α-quartz SiO2 (P3221), interstitial Li by HSE06 (remark: a lower state may be missing; the host's gap may be too narrow; this method missed its lab check) -> charge-state transition level (0/1+) referenced to the VBM 7.44 eV, charge-state transition level (0/1+) under the CBM 0.38 eV
Cl-covered Si(001)-2×1 with rebonded SB steps, reaction SiH3(g) + Cl* → SiH3Cl(g) (abstraction by a radical) at a surface Si atom that is rebonded to a step, 4.73 nm² cell by HSE06-D3(BJ)//r2SCAN+rVV10 (remark: r2SCAN+rVV10 missed its lab check on barriers; a barrierless path may exist; its electronic state is in doubt) -> apparent activation energy (TS relative to the separated reactants) -0.66 eV, reverse barrier from the adsorbed products 0.34 eV
CoSi<sub>2</sub> (Fm-3m, No. 225), freestanding (110) thin film (t = 0.75 nm), 4 atomic layers, with 5 N atoms/nm² adsorbed in an ordered layer on the top face, 300 K, current along [1-10] by r2SCAN (remark: not checked against measurements) -> ballistic Landauer conductance per unit width at μ − E<sub>F</sub> = -0.2 eV 5.32 G₀/nm, ballistic Landauer conductance per unit width at μ − E<sub>F</sub> = -0.1 eV 5.42 G₀/nm, ballistic Landauer conductance per unit width at μ − E<sub>F</sub> = +0.1 eV 6.01 G₀/nm, ballistic Landauer conductance per unit width at μ − E<sub>F</sub> = +0.2 eV 5.07 G₀/nm
a shorted capacitor of wurtzite Al0.67Sc0.33N (0001) between Ti-ended TiN(111) electrodes, 8 cation planes thick, ordered alloy with zigzag chains of the rarer cation, rock-salt TiN strained to fit the film, abrupt single-domain model, with 2/3 N added for each outermost cation at its top interface, polarized toward the top interface by RPBE on r2SCAN+rVV10 geometries (remark: not checked against measurements; the electrode is strained by up to 5.6%; includes any change in the interface's reconstruction) -> energy relative to the stoichiometric interface (N<sub>2</sub> reference at 0 K, uncorrected) -1.98 eV per N added
bare (110) face of tungsten, reaction HfCp2Me2 → Hf(C5H5)2Me* + Me* (HfCp2Me2 = bis(cyclopentadienyl)dimethylhafnium) at a full inhibitor layer of (dimethylamino)trimethylsilane (bound by SiMe3(NMe2) → SiC5H14N* + ½ H2; 2.0 per nm²), less one molecule per cell,, 1.48 nm² cell by optB88-vdW//r2SCAN+rVV10 (remark: not checked against measurements) -> reaction energy with the products still adsorbed, referenced to the separated reactants -1.64 eV
OH-terminated m-HfO<sub>2</sub>(-111) (terminal OH: 2.3 nm⁻², bridging OH: 2.3 nm⁻²), surface Hf atom (bonded to 5 O, and to O of the adsorbate; 1.5 Å below the adsorbate-free surface's top heavy atom) beside intact adsorbed MeCHO, coverage 0.76 per nm² by PBEsol ΔSCF on r2SCAN+rVV10 geometries (remark: its lab check passed, but had no case like this; its calibration, in a metal, may not carry over; a bond of the surface opens; less sure for a transition metal in a compound) -> Hf 4f7/2 BE (vs. E<sub>vac</sub> of the adsorbate-free surface, one-point calibration to experiment) 20.86 eV
gas-phase protolysis Rh(acac)(cod) + CH3OH → Rh(CH3O)(cod) + Hacac, Hacac: acetylacetone (enol), acac: acetylacetonate, cod: 1,5-cyclooctadiene by collision-limit rate theory on PBE0-D3(BJ)//ωB97X-D3(BJ) (remark: the same calculation in ωB97M-V missed its lab check on rates; no saddle was found, and the real rate may be far lower) -> upper bound on log10 k<sub>HPL</sub> at 100 °C (k in cm³/molecule/s) -25.5, upper bound on log10 k<sub>HPL</sub> at 200 °C (k in cm³/molecule/s) -21.7, upper bound on log10 k<sub>HPL</sub> at 300 °C (k in cm³/molecule/s) -19.3, upper bound on log10 k<sub>HPL</sub> at 400 °C (k in cm³/molecule/s) -17.6
gaseous WI, name: tungsten monoiodide by ωB97M-V//ωB97X-D3(BJ) (remark: not checked against measurements; includes a large, rough spin-orbit shift; a ground state's spin is unsure; probably a little low, as the bonds to iodine come out too short) -> VDE (anion) 1.83 eV
gaseous CoF4⁺, septet, cation of: cobalt tetrafluoride by PBE0-D3(BJ)//ωB97X-D3(BJ) (remark: the triplet is spin-contaminated, so the true gap may differ much; a ground state's spin is unsure) -> electronic energy of the triplet relative to the septet 0.34 eV
atomic Cl adsorbed on Mo(110), with half a layer of O in threefold hollows (2×1), coverage 0.89 per nm² by RPBE -> shortest bond length between an Cl atom of the adsorbate and an Mo atom of the surface 2.50 angstrom
gaseous GaO, name: gallium monoxide by ωB97X-D3(BJ) -> vibrational zero-point energy 0.044 eV, harmonic vibrational wavenumber 714 cm-1
m-ZrO<sub>2</sub>(-111) hydroxylated with 4.5 bridging OH nm⁻², reaction Ru(chd)(CO)3 → Ru(chd)(CO)2* + CO (Ru(chd)(CO)3 = tricarbonyl(1,3-cyclohexadiene)ruthenium), 1.33 nm² cell, gas at 10 Pa by transition-state theory on optB88-vdW//r2SCAN+rVV10 (remark: r2SCAN+rVV10 missed its lab check on sticking probabilities) -> Arrhenius parameter E<sub>a</sub> for the rate constant from the adsorbed state at 250 °C 1.24 eV, log10 of the first-order rate constant for reaction of the adsorbed species, in s⁻¹, at 250 °C 0.8, log10 k<sub>r</sub> (reverse reaction, k<sub>r</sub> in s⁻¹) at 250 °C 8.0, log10 γ (γ = reaction probability per collision) at 250 °C -10.0
OH-terminated β-Ga<sub>2</sub>O<sub>3</sub>(010) with 5.8 terminal OH/nm² plus 5.8 bridging OH/nm², reaction O-H* + O-Sn(NMe2)3* → (O)2Sn(NMe2)2* + HNMe2 (later ligand exchange; following O-H* + Sn(NMe2)4 → O-Sn(NMe2)3* + HNMe2; the grafted Sn is bonded to one O and one OH of the surface), 1.37 nm² cell by ωB97M-V//r2SCAN+rVV10 (remark: not checked against measurements; the initial surface has a lower form) -> energy change of reaction, final state = separated products 1.04 eV, reaction energy to separated products at the most favorable site found 0.04 eV, surface reaction energy excluding product desorption -0.67 eV
gaseous ZrCl3(NHtBu)⁻, doublet, anion of: (tert-butylamido)trichlorozirconium by ωB97X-D3(BJ) -> charge on the Zr atom from Hirshfeld population analysis (HPA) 0.38 e, per-atom Cl Hirshfeld charge -0.36 e, Hirshfeld charge on the tert-butylamido ligand -0.29 e, Zr Hirshfeld spin population 0.82, lowest spin population on an individual chlorine atom from Hirshfeld analysis 0.04, maximum Hirshfeld net spin (α − β) at any one chlorine centre 0.05
GaInO<sub>4</sub>Zn (R3m, No. 160), Cd<sub>In</sub> center by HSE06 (remark: may be too shallow; the host's gap may be too narrow; not checked against measurements) -> charge-state transition level (0/1+) referenced to the VBM 0.34 eV, charge-state transition level (0/1+) under the CBM 2.70 eV, charge-state transition level (1-/0) referenced to the VBM 0.66 eV, charge-state transition level (1-/0) under the CBM 2.38 eV
β-Si3N4(0001) with 6.0 NH2 and 6.0 NH per nm², W atom (in C6O6W; bonded to 6 C) of reacted W(CO)6 (turned into C6H2NO6W (with NH2 from the slab, on Si)), coverage 0.67 per nm² by r2SCAN on r2SCAN+rVV10 geometries (remark: other products may be lower) -> atoms-in-molecules (AIM) charge on W in the ground state 1.57 e, q<sub>Bader</sub>(W) with the core hole (hole charge included) 1.29 e, increase in the adsorbate's Bader electron population with the core hole (an overestimate of the charge transfer) 0.13
monoclinic (P21/c) ZrO2 with Se on 1.56% of the anion sites, stress-free, Zr32O63Se cell by HSE06 (remark: not checked against measurements) -> tr(ε<sub>∞</sub>)/3 4.67
dissociative electron ionisation of an isolated P(NH<sub>2</sub>)<sub>2</sub> molecule into P(NH<sub>2</sub>)⁺, neutral NH<sub>2</sub> and 2 outgoing electrons by PBE0-D3(BJ)//ωB97X-D3(BJ) (remark: not checked against measurements) -> 0 K thermochemical limit for the reaction 10.85 eV
amorphous InZnO_x (In/Zn = 1/3), Zn atom (bonded to 4 O at 1.90 to 2.04 Å) (the lower in coupling of 2 such), defect-free, quenched sample 2 by LAK on r2SCAN geometries (remark: such values missed their lab check; a learned potential made the glass) -> QCC C_Q for Zn-67 18.5 MHz
Si<sub>2</sub>Zr (Cmcm, No. 63), 0.2 at.% excess Si by PBEsol + transition-state theory with r2SCAN vibrations (remark: the same calculation in r2SCAN missed its lab check on diffusion in compounds; a lower path may exist) -> activation energy for net-transport (not tracer) diffusion of Zr along the b axis at 300 °C 5.34 eV, lg D of Zr parallel to b at 100 °C, mass-transport diffusivity rather than tracer diffusivity, D in cm² s⁻¹ -75.3, lg D of Zr parallel to b at 300 °C, mass-transport diffusivity rather than tracer diffusivity, D in cm² s⁻¹ -50.1, lg D of Zr parallel to b at 400 °C, mass-transport diffusivity rather than tracer diffusivity, D in cm² s⁻¹ -43.1
non-crystalline In–Ga–Zn oxide with [In]:[Ga]:[Zn] = 5:1:6, O atom (bonded to 4 Zn; 2.38 Å from the defect) at interstitial H (charge +1; as a hydroxyl; nearest metals Zn at 2.6 Å, Zn at 2.6 Å, In at 2.6 Å, Zn at 2.8 Å and Zn at 2.8 Å) by r2SCAN (remark: such values missed their lab check; a learned potential made the glass; includes a lasting rearrangement of the glass) -> ¹⁷O NMR quadrupolar coupling parameter C_Q 2.63 MHz, electric field gradient asymmetry parameter 0.78
a-Ta<sub>2</sub>O<sub>5</sub> with an OH site density of 4.7 sites/nm², reaction O-H* + MoCl5 → O-MoCl4* + HCl at a full inhibitor layer of (dimethylamino)trimethylsilane (bound by SiMe3(NMe2) + H* → SiC3H9* + C2H7N; 3.9 per nm²), less one molecule per cell,, 1.27 nm² cell, gas at 10 Pa by transition-state theory on HSE06-D3(BJ)//r2SCAN+rVV10 (remark: not checked against measurements; from a constrained structure, not a true saddle; one patch of a glass that a learned potential made; the slab has a lower form; the true top may be higher; with estimated vibrations) -> Arrhenius parameter E<sub>a</sub> for the rate constant from the adsorbed state at 400 °C 1.46 eV, log10 of the first-order rate constant for reaction of the adsorbed species, in s⁻¹, at 400 °C 1.5, log10 γ (γ = reaction probability per collision) at 400 °C -11.1
HfO<sub>4</sub>Zr (P-1, No. 2), B<sub>i</sub> center, an ordered alloy by HSE06 -> d<sub>min</sub>(B–O), q = +3 1.44 angstrom, d<sub>min</sub>(B–O), q = +1 1.41 angstrom, d<sub>min</sub>(B–O), q = 0 1.46 angstrom, d<sub>min</sub>(B–O), q = -1 1.51 angstrom
reaction IrF6(g) + B2H6(g) → Ir(s) + 2 BF3(g) + 3 H2(g) by ωB97M(2) with measured sublimation enthalpies (remark: the same calculation in ωB97M-V missed its lab check) -> reaction enthalpy at 298 K -13.72 eV